Simulation summary

Calculations on HfZrTaVTe8 (space group P2/m) with LDA (remark: doubtful: it includes the strain energy of another functional's geometry) yield an enthalpy of mixing ΔH_mix from the P2/m end members HfZrTa2Te8 and HfZrV2Te8 of 1.322 meV/atom.